Computed values

pristine Cu(111), ordered monolayer of the thiol C7H8S (R-SH → RS* + ½ H2, R = benzyl), 5.21 molecules per nm², 2 per cell by rev-vdW-DF2 (remark: not checked against measurements) → work function of the uncoated surface 5.07 eV